When Sc₂Co₂SnSi [No. 42] is calculated with PBEsol (remark: doubtful: the cell and its end members may not have kept one structure), the ΔE_mix vs. Fmmm ScCoSn and Fmmm ScCoSi is 39.85 meV atom⁻¹.